Computed values

r²SCAN run on intermetallic Pd2Cu9Au3 in #139 (remark: doubtful) finished: enthalpy of mixing ΔH_mix from the P4/mmm end members PdAu6 and PdCu6 = -47.06 meV/atom